Computed values

Formula & Space group & System & Method & Result \\
\hline
ScLuO3 & P3m1 & at 10 GPa & DFT (PBEsol) & a 3.413 Å; length of lattice vector c 5.423 Å; density ρ 8.131 g/cm³; average nearest-neighbour interatomic distance 2.110 Å; mean distance between the lutetium site and the 7 closest atoms 2.228 Å \\
B2 RuSc & - & -1.2% uniaxial strain along [001] & MACE-MPA-0 (machine-learned potential) & lowest Γ-point phonon frequency excluding acoustic modes (imaginary reported as negative) 162.2 cm^-1 \\
tetragonal La$_2$O$_6$W & I$\bar{4}$2m & +2% biaxial strain in the (001) plane & HSE06@PBE & calculated energy gap 5.84 eV \\
hexagonal C$_2$SiTi & P6$_3$mc & +3% biaxial strain in the (0001) plane, other dimensions held & mBJ & direction-averaged hole mass m$_h$ (harmonic mean) 0.730 m_0 \\